DFT results

harmonic transition-state theory on RPBE//rev-vdW-DF2 run on dissociation of adsorbed SiHCH2CHCH2 into SiCH2CHCH2* and H* on Si-terminated NiSi2(111) finished: log10 of the rate constant of the forward reaction in s⁻¹ at 200 °C = 5.9, log10 of the rate constant of the forward reaction in s⁻¹ at 300 °C = 7.1, log10 of the rate constant of the forward reaction in s⁻¹ at 400 °C = 8.0, log10 of the reverse rate constant in s⁻¹ at 300 °C, per site at unit coverages = 8.2
RPBE//rev-vdW-DF2 run on CO on Pt(111) (remark: the same calculation in rev-vdW-DF2 missed its lab check) finished: adsorption energy (negative values indicate binding) = -1.41 eV, ΔE_f (vs. CH4(g), H2O(g), H2(g)) = 1.31 eV
r2SCAN meta-GGA run on O-vacancy defect near the interface of an amorphous SiO2 film on amorphous InGaZnO4 (model #2), 3.2 Å into the amorphous InGaZnO4 from interface 1, total charge +2, reaction: H in the O vacancy + H on a nearby anion → the vacancy + H2 (remark: one path at one site in one model; the products have a lower arrangement; the end differs between HSE06 and r2SCAN; not checked against measurements) finished: back-reaction barrier, E_b,rev = 0.18 eV, ΔE_rxn = 1.81 eV
HSE06 on r2SCAN geometries run on amorphous InGaZnO4, Zn atom (bonded to 5 O; 3.04 Å from the defect) at an O vacancy holding one H (charge +1; as H on metal; the missing O was bonded to 2 In and 1 Zn; nearest metals In at 2.1 Å, In at 2.1 Å, Zn at 2.3 Å, Ga at 2.9 Å and Zn at 3.1 Å) (remark: such values missed their lab check; a learned potential made the glass; the structure isn't a minimum in HSE06) finished: C_Q (e²qQ/h) of ⁶⁷Zn = 21.8 MHz